DFT results

Within BEEF-vdW, Pd substituting for Li in LiMnBO3 [P-6] (1 in 6) (remark: not the ground state) is found to have a calculated largest gap near EF of 1.252 eV and a calculated E_gap (HOMO-LUMO) of 0.364 eV.
Within LAK, N replacing O in KRhO₂ [R-3m] (25% N substitution) (remark: doubtful) is found to have a calculated largest gap near EF of 0.724 eV.
Within DD-RSH-CAM, a neutral Al-site vacancy (site 1 of 2) in In₃GaAl₂P₆ [Cm] (cell size N_atoms = 36) (remark: doubtful: a hybrid seldom loses a moment, so this one has probably kept a false state from its start) is found to have a calculated largest gap near EF of 0.943 eV, a calculated E_gap (HOMO-LUMO) of 0.000 eV, a total magnetic moment per cell of 0.000 Bohr magnetons and a maximum spin magnetic moment on a single atom of 0.000 Bohr magnetons.
ordered Ga₀.₃₇₅Al₀.₆₂₅P₀.₆₂₅As₀.₃₇₅ [Cm] was studied in mTASK, where its calculated largest gap near EF equals 2.543 eV and its calculated E_gap (HOMO-LUMO) equals 2.543 eV.